Li2AgPuCl6 (R3) was studied in r2SCAN+U, where its magnitude of the Pu spin magnetic moment with spin-orbit coupling equals 4.55 μB and its total spin mag. moment incl. SO coupling equals 4.85 μB per formula unit.